Calculated properties

With HSE06 ΔSCF on r2SCAN geometries, we obtain for Ag on Zn's site next to a vacancy of S in zinc-blende ZnS (F-43m) (charge -1, atom: Ag with 3 Zn at 2.66 Å and 3 S at 2.75 Å, part of the defect) (remark: such values missed their lab check, which had only other elements) an Ag 3d binding energy minus that of silver substituting for zinc in charge state -1 of 1.28 eV.